1. Ga4NbVP2O16 (space group I-4): HSE06 volume per atom 18.1 Å³/atom
2. Ga2Hf6N (space group P-3m1): PET-OMAD-S (machine-learned potential) volume per atom 17.8 Å³/atom